Calculations on Ag2TeBr6 (R-3) with r²SCAN+rVV10 yield a formation energy of -0.62 eV/atom.